At the HSE level, interstitial O near the interface of amorphous Al2O3 on β-Ga2O3(-201) (4.2 Å into the β-Ga2O3 from interface 1, bonded to 2 O at charge +2, bonded to 3 Ga at charge -2) (remark: one site in one model) shows a net spin moment of the cell at charge +2 of 0.00 μB, a d_min of the O atom (bond to O, q = +2) of 1.384 Å and an IAO partial charge on O (charge state +2) of 0.01 e. According to LAK on r²SCAN geometries, an O atom (bonded to 3 In and 1 Ga; 3.06 Å from the defect) at an O vacancy (charge 0; the missing O was bonded to 3 In; nearest metals In at 1.7 Å, In at 1.9 Å, In at 2.0 Å, In at 3.6 Å and Zn at 3.7 Å) in amorphous 3:1:1 indium-gallium-zinc oxide (remark: such values missed their lab check; a learned potential made the glass) has a ¹⁷O NMR quadrupolar coupling parameter C_Q of -1.96 MHz.